* ordered MoSe₁.₅Te₀.₅ (space group P1̄), P1̄-ordered, unlike-pair fraction 46%: rVV10 heat of formation -0.40 eV/atom
* BiAcK₂Te₄ (space group P2/m): PBEsol heat of formation -1.01 eV/atom